DFT results

gas-phase dissociative ionization e⁻ + Mn(OH)(Me-amd) → Mn(Me-amd) + OH⁺ + 2 e⁻, Me-amd: N,N'-dimethylacetamidinato; ωB97M-V//ωB97X-D3(BJ) (remark: not checked against measurements); Eth (thermochemical, 0 K): 17.47 eV
polar Pca2_1 HfO2(001) slab between the Ti faces of two TiN(111) electrodes shorted together, 8 cation planes thick, rock-salt TiN strained to fit the film, abrupt single-domain model, polarization counted from cubic fluorite, with 1/2 O added for each outermost cation at its top interface, polarized away from the top interface; PBEsol on r2SCAN+rVV10 geometries (remark: not checked against measurements); normal component of the electric field within the film (negative if directed against the polarisation): 1.8 MV/cm
P6_3mc ZnO with a substitutional Ti_Zn concentration of 5.9×10²⁰ cm⁻³ (1.39% of Zn sites), periodic array of neutral dopants, at the undoped r2SCAN lattice, no spin-orbit coupling; DFT (r2SCAN) (remark: not checked against measurements); energy shift of the top of the valence band on doping, with the cores of the host atoms lined up: -0.012 eV; unfolded spectral weight of the valence band maximum: 92 %; fraction of the valence band edge state on titanium: 0.1 %; EC(doped) − EC(undoped) with the host cores aligned: -0.021 eV; unfolded spectral weight of the conduction band minimum: 99 %; proportion of the CBM wavefunction residing on Ti: 0.4 %
dititanium nitride (P42/mnm), vacancy-assisted Na migration, on Ti's site, paired with a vacancy of Ti; RPBE on r2SCAN geometries (remark: not checked against measurements); impurity–vacancy binding energy (positive if attractive): 0.34 eV